| crystal | system | theory | remark | stable charge with the Fermi level at the VBM of 3C-SiC [e] | stable charge with the Fermi level at the CBM of 3C-SiC [e] |
|---|---|---|---|---|---|
| threefold-coordinated Si with two C and one O neighbours near the SiO2/3C-SiC(001) interface | 0.7 Å into the 3C-SiC from interface 1 | hybrid DFT (HSE06) | one site in one model; shallow levels aren't counted | 1 | 0.00 |